Calculated properties

- Ag2CeAs2 in P-3m1, trigonal, biaxial ε∥ = -1.5%, (10-10) plane: PBE average volume per atom 22.0 Å³/atom
- GaAlO3 in R3m, rhombohedral, biaxial ε∥ = +1.6%, (11-20) plane: MACE-MPA-0 (machine-learned potential) average volume per atom 10.0 Å³/atom
- MgFeF4 in Cmmm, orthorhombic, -2.25% [001] uniaxial strain: PBE average volume per atom 12.0 Å³/atom
- Na2InPb in F-43m, cubic: r2SCAN average volume per atom 27.2 Å³/atom